Simulation summary

compound; symmetry; method; result
Pt12Zn3Ge; P4/mmm; r2SCAN; "interband ε2 (0.5 eV) 50; interband ε2 (0.75 eV) 41; interband ε2 (1 eV) 36; interband ε2 (1.25 eV) 32; interband ε2 (1.5 eV) 29; interband ε2 (2 eV) 43"
LiCa₂Rh₃; No. 166; r2SCAN; "interband ε2 (0.5 eV) 25; interband ε2 (0.75 eV) 30; interband ε2 (1 eV) 49; interband ε2 (1.25 eV) 29; interband ε2 (1.5 eV) 16; interband ε2 (2 eV) 14"
Ca₂Ni₄AlP₃; No. 115; r2SCAN; "interband ε2 (3 eV) 7.6; interband ε2 (5 eV) 7.4"
ErAu; No. 63; r2SCAN; "interband ε2 (3 eV) 4.0; interband ε2 (5 eV) 6.6"
Ti₃W₃B₄; No. 38; r2SCAN; "interband ε2 (3 eV) 16; interband ε2 (5 eV) 12"
Ba4La3YTe8; R-3m; r2SCAN+rVV10; "interband ε2 (3 eV) 2.7; interband ε2 (5 eV) 7.9"
NiRuZnGe; No. 216; r2SCAN; "interband ε2 (0.5 eV) 48; interband ε2 (0.75 eV) 29; interband ε2 (1 eV) 22; interband ε2 (1.25 eV) 20; interband ε2 (1.5 eV) 17; interband ε2 (2 eV) 18"
Ni₂AuSe₃; No. 164; r2SCAN; "interband ε2 (0.5 eV) 29; interband ε2 (0.75 eV) 29; interband ε2 (1 eV) 29; interband ε2 (1.25 eV) 30; interband ε2 (1.5 eV) 35; interband ε2 (2 eV) 25"
Pd₃Pt₂Ag₃; No. 71; r2SCAN; "interband ε2 (3 eV) 10; interband ε2 (5 eV) 4.8"
Zr₅NbC₆; No. 12; r2SCAN; "interband ε2 (3 eV) 13; interband ε2 (5 eV) 10"
MgPtAuZn; No. 119; r2SCAN; "interband ε2 (0.5 eV) 47; interband ε2 (0.75 eV) 37; interband ε2 (1 eV) 19; interband ε2 (1.25 eV) 14; interband ε2 (1.5 eV) 13; interband ε2 (2 eV) 9.7"
MgHf₄N₅; No. 87; r2SCAN; "interband ε2 (0.5 eV) 2.2; interband ε2 (0.75 eV) 3.3; interband ε2 (1 eV) 9.4; interband ε2 (1.25 eV) 17; interband ε2 (1.5 eV) 23; interband ε2 (2 eV) 4.7"
YNiCu₂Ga₄; No. 166; r2SCAN; "interband ε2 (3 eV) 14; interband ε2 (5 eV) 9.7"
Pd₄AuZn₃; No. 123; r2SCAN; "interband ε2 (3 eV) 9.7; interband ε2 (5 eV) 5.3"
Y2Mg15Zn2; R-3m; r2SCAN; "interband ε2 (3 eV) 8.0; interband ε2 (5 eV) 1.6"
Zr₂CoRu; No. 123; r2SCAN; "interband ε2 (0.5 eV) 24; interband ε2 (0.75 eV) 20; interband ε2 (1 eV) 16; interband ε2 (1.25 eV) 17; interband ε2 (1.5 eV) 18; interband ε2 (2 eV) 20"